First-principles data

Calculations on the etch step CF4(g) → CF3 (on 1 Au) + F (on 3 Au) (CF4 breaking its C-F bond) on uncovered Au(111) surface (simulation cell with a 1.16 nm² cross-section parallel to the surface) with transition-state theory on rev-vdW-DF2//r2SCAN+rVV10 (remark: not checked against measurements) yield a log10 of the rate of crossing the barrier in s⁻¹ (from the gas at 1 Torr, per free site, 25 °C) of -38.0, a log10 of the rate of crossing the barrier in s⁻¹ (from the gas at 1 Torr, per free site, 250 °C) of -19.6, a log10 of the rate of crossing the barrier in s⁻¹ (from the gas at 1 Torr, per free site, 600 °C) of -9.5 and a log10 of the rate constant of crossing the barrier in s⁻¹ (from the adsorbed state, 25 °C) of -29.9.